When the point defect Mn_B in zinc-blende boron nitride (net spin 2 μB at charge +2 and 1 μB at charge +1) is calculated with HSE (remark: such values missed their lab check), the relaxation energy (charge +2, from the geometry of charge +1) is 0.34 eV, the Huang Rhys factor (charge +2, from the geometry of charge +1) is 2.8, the effective phonon energy (charge +2, along the +2/+1 configuration coordinate) is 102 meV, the relaxation energy (charge +1, from the geometry of charge +2) is 0.36 eV, the Huang Rhys factor (charge +1, from the geometry of charge +2) is 2.8 and the effective phonon energy (charge +1, along the +2/+1 configuration coordinate) is 110 meV.
We ran DD-r²SCAN on the point defect Li_Mg in rock-salt magnesia (net spin 1 μB at charge 0 and 0 μB at charge -1) (remark: from an extrapolated curve; such values missed their lab check) and found that its relaxation energy (charge 0, from the geometry of charge -1) is 1.34 eV and its Huang Rhys factor (charge 0, from the geometry of charge -1) is 20.